DFT results

- HfSiN2 [P4/mmm]: PET-OMat-S (machine-learned potential) bulk modulus K 191 GPa